| Formula | Space group | System | Functional | Seebeck coefficient at 600 K (doping 1e+18 per cm³) [μV/K] | Seebeck coefficient at 600 K (doping 1e+19 per cm³) [μV/K] | Seebeck coefficient at 600 K (doping 1e+20 per cm³) [μV/K] | Seebeck coefficient at 600 K (doping 1e+21 per cm³) [μV/K] |
|---|---|---|---|---|---|---|---|
| ZnBeSe2 | P-4m2 | mobile holes (h⁺) | HSE06+SOC | 565 | 372 | 204 | 85 |
| SbF5 (antimony(V) fluoride) | C2/c | conduction electrons | r2SCAN+SOC | -562 | -365 | -179 | -56 |